crystal  symmetry  system  functional  remark  result
La3RhSe2  I4/mmm, #139  -  BEEF-vdW  -  density of states within about 0.2 eV of the Fermi level 0.845 states/eV per atom
PtSb5Ti10  I422, #97  neutral antisite titanium on the antimony sublattice (Ti_Sb) (next to 2 Pt and 8 Ti), supercell of 32 atoms  r2SCAN  -  mean outward shift of the defect site's first shell of neighbours -0.059 Å; largest shift of a host atom 0.108 Å
Pt2PdB  Cmcm  (100) surface, 8.4 Å film  r²SCAN+SOC  -  density of states within about 0.2 eV of the Fermi level 0.504 states/eV per atom
Al6Au3Sr2  P-62m, #189  (10-10) surface plane, 13.7 Å thin film  SG4  doubtful: it includes the strain energy of another functional's geometry  surface energy 1.05 J/m²
AsNa2Tl  P2_1/m, #11  neutral native sodium interstitial (Na_i), supercell of 32 atoms  r2SCAN  -  calculated gap between filled and empty levels 0.000 eV
IrIn2O6  Pnnm  (001) surface, 8.7 Å film  r²SCAN+D3(BJ)  -  density of states within about 0.2 eV of the Fermi level 0.495 states/eV per atom
Al3As2InP2  R3m, #160  (11-20) surface plane, 6.0 Å thin film  HSE12+SOC  -  calculated smallest direct gap 1.360 eV
In4NP3  -  (11-20) thin film, approximately 10 Å thick  HSE06  -  ionization potential 5.58 eV
Ag3Ba4CuSb4Sr4  P-43m, #215  -  r²SCAN+rVV10  -  mean electron effective mass 0.16 electron masses
CrIr6Ti  P-6m2, #187  iron replacing iridium (Fe_Ir) (site 2 of 2), 1 out of 18  HSE06  -  density of states within about 0.4 eV of the Fermi level 0.537 states/eV per atom; spin polarisation near the Fermi level 15.04 %; net spin moment of the cell 8.847 μB; largest spin moment on one atom 3.562 μB
AlCoGaHfIr2Ti2  I2_12_12_1, #24  -  r2SCAN  doubtful  lattice constant c 14.53 Å
AuBa2Cu  Amm2, #38  (010) surface plane, 9.1 Å thin film  r²SCAN+D3(BJ)-ATM  doubtful  density of states within about 0.2 eV of the Fermi level 0.821 states/eV per atom